Computed values

Within PBEsol+DMFT, monoclinic Ni3S (space group C2/m) (at a pressure of 15 GPa) is found to have a maximum PM-phase persistent d-shell moment of 0.155 μ_B, a largest instantaneous d-shell magnetic moment of 1.016 μ_B and a mass enhancement m*/m of 1.581.
Within PBEsol+DMFT, hexagonal AlGaMn4N2 (space group P-6m2) (keeping the Ti4GaAlN2 lattice) is found to have a maximum PM-phase persistent d-shell moment of 3.043 μ_B and a largest instantaneous d-shell magnetic moment of 3.372 μ_B.
Within PBEsol+DMFT, tetragonal CrNi9Rh2 (space group P4/mmm) is found to have a maximum PM-phase persistent d-shell moment of 2.131 μ_B, a largest instantaneous d-shell magnetic moment of 2.860 μ_B and a mass enhancement m*/m of 2.176.
orthorhombic CoFeSi (space group Pnma) ((010) plane strained biaxially by +2.4%, remaining dimensions unchanged) was studied in PBEsol+DMFT, where its maximum PM-phase persistent d-shell moment equals 0.997 μ_B, its largest instantaneous d-shell magnetic moment equals 1.943 μ_B and its mass enhancement m*/m equals 2.062.
cubic SiV3 ([110], [001] shear strain component = +0.75%) was studied in PBEsol+DMFT, where its maximum PM-phase persistent d-shell moment equals 0.296 μ_B, its largest instantaneous d-shell magnetic moment equals 1.874 μ_B and its mass enhancement m*/m equals 1.300.
tetragonal MgO4V2 (space group I41/amd) (at a pressure of 2.5 GPa) was studied in PBEsol+DMFT, where its maximum PM-phase persistent d-shell moment equals 1.909 μ_B and its largest instantaneous d-shell magnetic moment equals 2.137 μ_B.
trigonal S2TiV (space group P-3m1) was studied in PBEsol+DMFT, where its maximum PM-phase persistent d-shell moment equals 0.738 μ_B, its largest instantaneous d-shell magnetic moment equals 2.059 μ_B and its mass enhancement m*/m equals 1.578.
orthorhombic Fe8PdPt (space group Cmmm) was studied in PBEsol+DMFT, where its maximum PM-phase persistent d-shell moment equals 2.252 μ_B and its largest instantaneous d-shell magnetic moment equals 2.603 μ_B.